{"formula": "rhombohedral Br2Mg2Se", "sg": "R-3m", "case": "for T = 300 K", "xc": "r2SCAN+rVV10", "lattice thermal conductivity within one 100 nm grain (a) [W/(m K)]": 3.9, "lattice thermal conductivity within one 100 nm grain (b) [W/(m K)]": 3.9, "lattice thermal conductivity within one 100 nm grain (c) [W/(m K)]": 0.50}